Calculated properties

Q: What does ωB97M-V//ωB97X-D3(BJ) give for gaseous Ge(NH2) (name: amidogermanium)?
A: The Ge 4p weight in the hole orbital created by vertical ionization is 95 % and the root-mean-square radius of the orbital emptied on vertical ionisation is 1.7 Å.

Q: What does HSE06 hybrid DFT give for interstitial H near the interface of amorphous Al2O3 on amorphous SiO2 (3.6 Å into the amorphous SiO2 from interface 2, bonded to 1 O at charge +1, bonded to 1 Si at charge -1) (remark: one site in one model; a metastable level; a lower state of another sort isn't counted; this method missed its lab check)?
A: The ε(0/-1) − E<sub>VBM</sub>, a-SiO<sub>2</sub> is 3.75 eV and the E<sub>C</sub> − E<sub>t</sub> (0/-1, a-SiO<sub>2</sub>) is 3.72 eV.

Task: estimate the HSE06 hybrid DFT result for Y2RhSi3 (space group P63/mmc) (r2SCAN structure).
Answer: a-axis ρ₀λ figure of merit in the constant-mean-free-path approximation 37.2 ×10⁻¹⁶ Ω m², resistivity–mean free path product for transport along c, constant-λ approximation 23.4 ×10⁻¹⁶ Ω m² and ρ<sub>0λ</sub> from the directionally averaged conductivity in the constant-mean-free-path approximation 31.1 ×10⁻¹⁶ Ω m²

Task: estimate the rev-vdW-DF2 result for a 6-atom silver nucleus on the clean InP(110) surface (minimum-energy configuration found, non-reacted with the surface) (remark: the same calculation in r2SCAN+rVV10 missed its lab check; may include a change of the surface itself; a larger cell may hold a lower, longer shape; rests on an intact structure that is metastable against reacting with the surface).
Answer: energy to remove one atom from the cluster as an isolated adatom 0.62 eV